{"compound": "Cu2Al2TeSe3", "space_group": "C2", "method": "an optimally tuned hybrid (PBE-based, with a spin-orbit correction)", "theoretical difference between the minimum direct gap and the fundamental gap with the optimally tuned hybrid functional [eV]": 0.00}
{"compound": "orthorhombic SrSnO3", "space_group": "Pnma", "method": "an optimally tuned hybrid (PBE-based, with a spin-orbit correction)", "theoretical difference between the minimum direct gap and the fundamental gap with the optimally tuned hybrid functional [eV]": 0.04}
{"compound": "X2-Sc2SiO5", "method": "an optimally tuned hybrid (PBE-based)", "theoretical difference between the minimum direct gap and the fundamental gap with the optimally tuned hybrid functional [eV]": 0.00, "tuned percentage of short-range HF exchange [%]": 27.2, "mean-square spread of the Wannier orbital chosen for optimal tuning [Å²]": 1.18}
{"compound": "LaYO2(O2)", "space_group": "Cm", "method": "an optimally tuned hybrid (PBE-based, with a spin-orbit correction)", "theoretical difference between the minimum direct gap and the fundamental gap with the optimally tuned hybrid functional [eV]": 0.03}